Computed values

According to PBEsol, a neutral germanium-site vacancy in GeSi5 [P63mc] (simulation box of 48 atoms) (remark: doubtful: the cells may differ in a second way, such as a distortion that only some of them made, so their differences needn't come from the stated change) has an avg. 1NN radial relaxation around the defect (+ outward, − inward) of -0.339 Å and a largest host-atom relaxation distance of 0.401 Å.
At the HISS level, the (110) surface of Mg2GeSiN4 [Pmn21] (8.4 Å film) shows a computed band gap of 3.6 eV.
According to HSE06, K2IrCl2Br4 (001) [C2/m] (thickness t = 17.5 Å) has a maximum local spin moment of 0.670 Bohr magnetons.
According to HSE06, MgSn3 [I4/mmm] has an electronic DOS in a window of about ±0.4 eV centered on the Fermi energy of 0.455 states/eV per atom.
At the PBEsol level, barium incorporated on the rubidium sublattice (10-fold site) in Rb4SSe [R-3m] (site fraction 1/16) (remark: doubtful) shows a cell spin magnetic moment of 0.250 Bohr magnetons and a maximum local spin moment of 0.018 Bohr magnetons.
According to r2SCAN+rVV10, a neutral strontium-site vacancy in SrB2MnO6 [R-3] (40-atom cell, chemical potentials of the pure elements) (remark: doubtful: it includes the strain energy of another functional's geometry) has an E_f of 11.5 eV.
According to PBEsol, W2MoVO8 [Cmm2] has a bulk modulus K of 286 GPa.
At the LDA+SOC level, Si substituting for W in WO3 [P4/nmm] (1 in 8) shows a cell spin magnetic moment of 0.036 Bohr magnetons and a maximum local spin moment of 0.002 Bohr magnetons.